fcc Rh(100) under a thin melt-quenched Si3N4 layer, layer of 48 atoms per nm², mean of 2 samples, 116 Å² surface cell | r²SCAN (remark: a learned potential made the layer) | mean length of the Rh–N bonds joining the added atoms to the substrate 2.08 Å | mean length of the Rh–Si bonds joining the added atoms to the substrate 2.62 Å